First-principles data

Calculations on ZrMo₂Se₄Te₂ (space group No. 8) with HSEsol yield a calculated band gap of 0.00 eV.